Computed values

[r2SCAN meta-GGA] IrMgLi2 (P-43m), Ca(Mg) center (next to 4 Ir, 4 Li and 6 Mg), on 1 of 8 sublattice sites: substitutional energy = 0.51 eV
[PET-OMAD-S (machine-learned potential)] In2CuAu3 (P4mm), Al(In) center (next to 6 Au and 4 Cu), on 1 of 8 sublattice sites: substitutional energy = -0.59 eV
[GGA-PBEsol] BiScS3 (P21/m), P(S) center (next to 3 Bi), on 1 of 24 sublattice sites: substitutional energy = 2.05 eV
[optB88-vdW] PtS (P42/mmc), Sc(Pt) center, on 1 of 16 sublattice sites (remark: doubtful: it includes the strain energy of another functional's geometry): substitutional energy = -3.01 eV
[r²SCAN+D3(BJ)] KZn2BO3Br2 (R32), As substituting for O, 1 in 12 (remark: doubtful: it includes the strain energy of another functional's geometry): substitutional energy = 5.92 eV
[GGA-PBEsol] L12 MnNi3 (Pm-3m), Ti substituting for Mn, 1 in 8: substitutional energy = -1.56 eV
[MS-B86bl] 2H-MoS2, Pt(Mo) center, on 1 of 8 sublattice sites (remark: doubtful: it includes the strain energy of another functional's geometry): substitutional energy = 4.46 eV
[r²SCAN+D3(BJ)] Mo3ReS4Se4 (P3m1), Te substituting for Se (site 3 of 4), 1 in 12: substitutional energy = 0.85 eV
[MACE-MPA-0 (machine-learned potential)] SrPdAg4 (F-43m), Y substituting for Sr, 1 in 4: substitutional energy = -0.79 eV
[r²SCAN+rVV10] ordered Ga0.5Al0.5Te0.375Se0.625 (P3m1), As(Te) center (site 1 of 3), on 1 of 9 sublattice sites (remark: doubtful: it includes the strain energy of another functional's geometry): substitutional energy = 0.96 eV
[DFT-LDA] WPt2 (Immm), Bi substituting for W, 1 in 9 (remark: doubtful: it includes the strain energy of another functional's geometry): substitutional energy = 2.54 eV
[r2SCAN meta-GGA] Ge11Si (C2), In(Si) center, on 1 of 4 sublattice sites (remark: doubtful): substitutional energy = 0.50 eV
[r2SCAN meta-GGA] AgIrSc2 (P4/mmm), Pb(Ag) center, on 1 of 8 sublattice sites: substitutional energy = 0.24 eV
[HSE06 hybrid DFT] 4H-ZnS (P63mc), Te substituting for S (site 1 of 2), 1 in 16: substitutional energy = 1.26 eV
[HSE06 hybrid DFT] AlGa2In4P7 (R3m), Mg(In) center (site 3 of 4), on 1 of 12 sublattice sites: substitutional energy = 0.53 eV
[optB88-vdW] Al4Ni2IrRu (R-3m), Pt(Ir) center, on 1 of 4 sublattice sites (remark: doubtful: it includes the strain energy of another functional's geometry): substitutional energy = -0.03 eV
[GGA-PBEsol] Ir2ScBa3O9 (P-3m1), K(Ba) center (site 1 of 2), on 1 of 6 sublattice sites: substitutional energy = 3.34 eV
[GGA-PBEsol] AgIn3Sb2Te2 (P-4m2), Al substituting for In (next to 2 Sb and 2 Te), 1 in 12: substitutional energy = -0.12 eV
[DFT-LDA] Ga6Te3SeS2 (Cm), Al substituting for Ga (site 4 of 6), 1 in 18 (remark: doubtful: it includes the strain energy of another functional's geometry): substitutional energy = -0.12 eV
[HSE06 hybrid DFT] Al2TeSe4 (I4/m), Cl(Se) center, on 1 of 16 sublattice sites (remark: doubtful: it includes the strain energy of another functional's geometry): substitutional energy = 0.13 eV
[GGA-PBEsol] hexagonal NbB2, In(Nb) center, on 1 of 8 sublattice sites: substitutional energy = 5.68 eV
[HSE06+D3(BJ)] ordered GaTe0.125Se0.375S0.5 (P1), P(Se) center (site 2 of 3), on 1 of 6 sublattice sites (remark: doubtful: it includes the strain energy of another functional's geometry): substitutional energy = 1.89 eV
[r2SCAN meta-GGA] GaFe7N2 (Fm-3m), O(N) center, on 1 of 8 sublattice sites (remark: doubtful: it includes the strain energy of another functional's geometry): substitutional energy = -1.02 eV
[MACE-MPA-0 (machine-learned potential)] ordered Ga0.25Al0.75As (Cm), B(Ga) center (site 1 of 2), on 1 of 4 sublattice sites: substitutional energy = 1.90 eV
[r²SCAN+SOC] NiZr5Sb3 (P63/mcm), Sc(Zr) center (8-fold site), on 1 of 20 sublattice sites (remark: doubtful: it includes the strain energy of another functional's geometry): substitutional energy = -0.05 eV
[PET-MAD-S 1.6 (machine-learned potential)] ordered AlP0.625Sb0.375 (Amm2), Si(P) center (site 1 of 4), on 1 of 20 sublattice sites: substitutional energy = 1.88 eV
[GGA-PBEsol] GaRu4Ti5 (P4/mmm), Sn(Ga) center, on 1 of 4 sublattice sites: substitutional energy = 0.99 eV
[PET-MAD-S 1.6 (machine-learned potential)] LaIrPtGa2 (Cmme), Zn substituting for Ga (5-fold site), 1 in 12: substitutional energy = 0.86 eV
[GGA-PBEsol] Zn6CdS7 (R3m), I(S) center (site 4 of 7), on 1 of 21 sublattice sites: substitutional energy = 2.40 eV
[PET-OMat-S (machine-learned potential)] Cu4Nb5Si4 (I4/m), Pd(Cu) center, on 1 of 12 sublattice sites: substitutional energy = -0.56 eV
[HSE06 hybrid DFT] La5BaSb6 (C2/m), Hf(La) center (site 3 of 3), on 1 of 15 sublattice sites: substitutional energy = 1.47 eV
[MACE-MPA-0 (machine-learned potential)] Pt7Ni (Fm-3m), Fe substituting for Ni, 1 in 4: substitutional energy = -0.73 eV